Computed values

Compound; System; Theory; Remark; Transition level above valence band of bixbyite In2O3 (+2/0) [eV]
an O vacancy near the interface of amorphous Al2O3 on bixbyite In2O3(001); 0.0 Å into the amorphous Al2O3 from interface 2, at a site bonded to 2 Al + 2 In; r2SCAN meta-GGA; "one site in one model; one charge is only metastable; the defect moves or rebonds away from this site; includes a wider rearrangement of the stack; not converged with the cell's size; a lower structure may be missing; the same calculation in HSE06 missed its lab check"; 1.90